Simulation summary

## SnSiGe2 in P3m1, neutral Ge vacancy (next to 3 Ge and 1 Sn), 32-atom cell, from the pure elements
LDA results
remark: doubtful: it includes the strain energy of another functional's geometry
ΔE_f: 2.4 eV

## LaMnAl₃ in Pm3̄m, neutral antisite Al on the La sublattice, 40 atoms per supercell, pure elements as reference
PET-OMat-S (machine-learned potential) results
ΔE_f: 3.1 eV